- TiCoNiAl (P4222): PBEsol+SOC density of states within about 0.4 eV of the Fermi energy 0.835 states/eV per atom, E − E(F4̄3m ordering) 78.68 meV per atom
- Ti3VC4 (Cmmm): DFT-PBEsol computed band gap 0.0 eV
- TiAg2Al5 (I4/mmm), on the lattice of TiCo2Al5: DFT-HSE06 single-crystal elastic constant C33 255.5 GPa, single-crystal elastic constant C44 139.1 GPa, Voigt-Reuss-Hill Poisson ratio ν_VRH 0.334, aggregate compressional wave velocity VP 7.347 km/s, speed of sound (shear waves, polycrystal) 3.668 km/s, ΘD (elastic) 515.2 K
- triclinic CH₃N₃O₂Se (P1̄): r2SCAN+D3(BJ)-ATM mean atomic volume 12 Å³ per atom